{"formula": "YScMg2Pd4", "sg": "R-3m", "xc": "r²SCAN", "average QTAIM atomic volume of Y [Å^3]": 14.4, "average QTAIM atomic volume of Sc [Å^3]": 10.6, "average QTAIM atomic volume of Mg [Å^3]": 6.1, "average QTAIM atomic volume of Pd [Å^3]": 26.6}
{"formula": "Pd3Zn8", "sg": "C2/m", "xc": "r²SCAN", "average QTAIM atomic volume of Pd [Å^3]": 17.6, "average QTAIM atomic volume of Zn [Å^3]": 12.5}
{"formula": "V3P", "sg": "P4_2/n", "xc": "r²SCAN", "average QTAIM atomic volume of V [Å^3]": 11.3, "average QTAIM atomic volume of P [Å^3]": 17.1}
{"formula": "MnTa2NbS8", "sg": "Pmm2", "xc": "r²SCAN+rVV10", "average QTAIM atomic volume of Mn [Å^3]": 9.8, "average QTAIM atomic volume of Ta [Å^3]": 12.3, "average QTAIM atomic volume of Nb [Å^3]": 12.4, "average QTAIM atomic volume of S [Å^3]": 22.8}
{"formula": "Dy2Mo2O7", "sg": "I4_1/a", "xc": "r²SCAN+U", "average QTAIM atomic volume of Dy [Å^3]": 13.2, "average QTAIM atomic volume of Mo [Å^3]": 10.9, "average QTAIM atomic volume of O [Å^3]": 12.5}
{"formula": "CeFeSi2", "sg": "P-1", "xc": "r²SCAN", "average QTAIM atomic volume of Ce [Å^3]": 19.6, "average QTAIM atomic volume of Fe [Å^3]": 13.6, "average QTAIM atomic volume of Si [Å^3]": 17.6}
{"formula": "MgW2Rh9", "sg": "P4/mmm", "xc": "r²SCAN", "average QTAIM atomic volume of Mg [Å^3]": 5.0, "average QTAIM atomic volume of W [Å^3]": 12.9, "average QTAIM atomic volume of Rh [Å^3]": 15.5}
{"formula": "Ca6Ga5", "sg": "Immm", "xc": "r²SCAN", "average QTAIM atomic volume of Ca [Å^3]": 16.1, "average QTAIM atomic volume of Ga [Å^3]": 38.8}
{"formula": "Hf2TeS6", "sg": "C2/m", "xc": "r²SCAN+rVV10", "average QTAIM atomic volume of Hf [Å^3]": 12.2, "average QTAIM atomic volume of Te [Å^3]": 18.7, "average QTAIM atomic volume of S [Å^3]": 28.3}
{"formula": "(C6H8N2)(C6I2F4)", "sg": "P-1", "xc": "r²SCAN+rVV10", "average QTAIM atomic volume of C [Å^3]": 9.3, "average QTAIM atomic volume of H [Å^3]": 6.6, "average QTAIM atomic volume of N [Å^3]": 15.2, "average QTAIM atomic volume of I [Å^3]": 41.6, "average QTAIM atomic volume of F [Å^3]": 14.8}
{"formula": "Nb2V3Pt", "sg": "P63/mmc", "xc": "r²SCAN", "average QTAIM atomic volume of Nb [Å^3]": 15.9, "average QTAIM atomic volume of V [Å^3]": 12.5, "average QTAIM atomic volume of Pt [Å^3]": 22.3}
{"formula": "Pd7SnGe2", "sg": "I4/mmm", "xc": "r²SCAN", "average QTAIM atomic volume of Pd [Å^3]": 17.2, "average QTAIM atomic volume of Sn [Å^3]": 16.0, "average QTAIM atomic volume of Ge [Å^3]": 12.9}
{"formula": "NaCl-type manganese(II) telluride", "xc": "r²SCAN+rVV10", "average QTAIM atomic volume of Mn [Å^3]": 13.8, "average QTAIM atomic volume of Te [Å^3]": 34.8}
{"formula": "FeRh3", "sg": "Cmmm", "xc": "r²SCAN", "average QTAIM atomic volume of Fe [Å^3]": 10.3, "average QTAIM atomic volume of Rh [Å^3]": 14.5}
{"formula": "Mg2Zr", "sg": "C2/m", "xc": "r²SCAN", "average QTAIM atomic volume of Mg [Å^3]": 15.5, "average QTAIM atomic volume of Zr [Å^3]": 36.1}
{"formula": "Th6RuTe2", "sg": "P-62m", "xc": "r²SCAN+rVV10", "average QTAIM atomic volume of Th [Å^3]": 28.1, "average QTAIM atomic volume of Ru [Å^3]": 24.9, "average QTAIM atomic volume of Te [Å^3]": 31.3}
{"formula": "Sc4Ga2Al5", "sg": "P2/m", "xc": "r²SCAN", "average QTAIM atomic volume of Sc [Å^3]": 12.2, "average QTAIM atomic volume of Ga [Å^3]": 23.2, "average QTAIM atomic volume of Al [Å^3]": 21.8}
{"formula": "CsTl2CuCl5", "sg": "I422", "xc": "r²SCAN+U+rVV10", "average QTAIM atomic volume of Cs [Å^3]": 35.7, "average QTAIM atomic volume of Tl [Å^3]": 29.0, "average QTAIM atomic volume of Cu [Å^3]": 13.1, "average QTAIM atomic volume of Cl [Å^3]": 30.1}
{"formula": "Y4Mg", "sg": "R-3m", "xc": "r²SCAN", "average QTAIM atomic volume of Y [Å^3]": 30.7, "average QTAIM atomic volume of Mg [Å^3]": 33.1}
{"formula": "Ca2YCu", "sg": "P4mm", "xc": "r²SCAN", "average QTAIM atomic volume of Ca [Å^3]": 23.0, "average QTAIM atomic volume of Y [Å^3]": 39.7, "average QTAIM atomic volume of Cu [Å^3]": 36.2}
{"formula": "K4Ag3Br10", "sg": "I4/mmm", "xc": "r²SCAN+rVV10", "average QTAIM atomic volume of K [Å^3]": 23.7, "average QTAIM atomic volume of Ag [Å^3]": 16.5, "average QTAIM atomic volume of Br [Å^3]": 37.3}
{"formula": "caesium sulfide (Cs2S)", "sg": "P6_3/mmc", "xc": "r²SCAN+rVV10", "average QTAIM atomic volume of Cs [Å^3]": 35.0, "average QTAIM atomic volume of S [Å^3]": 40.7}
{"formula": "SrNi3Ti4O12", "sg": "Im-3", "xc": "r²SCAN+U", "average QTAIM atomic volume of Sr [Å^3]": 13.9, "average QTAIM atomic volume of Ni [Å^3]": 9.7, "average QTAIM atomic volume of Ti [Å^3]": 6.7, "average QTAIM atomic volume of O [Å^3]": 11.5}
{"formula": "Mg3SbN", "sg": "Pm-3m", "xc": "r²SCAN", "average QTAIM atomic volume of Mg [Å^3]": 5.7, "average QTAIM atomic volume of Sb [Å^3]": 44.4, "average QTAIM atomic volume of N [Å^3]": 20.4}
{"formula": "NbPdAl2", "sg": "P4/mmm", "xc": "r²SCAN", "average QTAIM atomic volume of Nb [Å^3]": 18.6, "average QTAIM atomic volume of Pd [Å^3]": 21.7, "average QTAIM atomic volume of Al [Å^3]": 10.7}
{"formula": "VAl12", "sg": "Im-3", "xc": "r²SCAN", "average QTAIM atomic volume of V [Å^3]": 14.7, "average QTAIM atomic volume of Al [Å^3]": 16.5}
{"formula": "Ti7Br16", "sg": "P21/c", "xc": "r²SCAN+U+rVV10", "average QTAIM atomic volume of Ti [Å^3]": 11.8, "average QTAIM atomic volume of Br [Å^3]": 34.1}
{"formula": "Hf3CoGa3Ge2", "sg": "P-62m", "xc": "r²SCAN", "average QTAIM atomic volume of Hf [Å^3]": 14.9, "average QTAIM atomic volume of Co [Å^3]": 14.2, "average QTAIM atomic volume of Ga [Å^3]": 15.3, "average QTAIM atomic volume of Ge [Å^3]": 21.8}
{"formula": "YbP5O14", "sg": "C2/c", "xc": "r²SCAN", "average QTAIM atomic volume of Yb [Å^3]": 11.7, "average QTAIM atomic volume of P [Å^3]": 2.9, "average QTAIM atomic volume of O [Å^3]": 16.0}
{"formula": "C4H9NO3", "sg": "P2_12_12_1", "xc": "r²SCAN+rVV10", "average QTAIM atomic volume of C [Å^3]": 6.9, "average QTAIM atomic volume of H [Å^3]": 4.4, "average QTAIM atomic volume of O [Å^3]": 16.2, "average QTAIM atomic volume of N [Å^3]": 12.4}
{"formula": "Ca7Pd4Sn13", "sg": "P4/m", "xc": "r²SCAN", "average QTAIM atomic volume of Ca [Å^3]": 15.3, "average QTAIM atomic volume of Pd [Å^3]": 24.1, "average QTAIM atomic volume of Sn [Å^3]": 31.4}
{"formula": "V5B2S", "sg": "I4/mcm", "xc": "r²SCAN", "average QTAIM atomic volume of V [Å^3]": 9.7, "average QTAIM atomic volume of B [Å^3]": 10.2, "average QTAIM atomic volume of S [Å^3]": 15.8}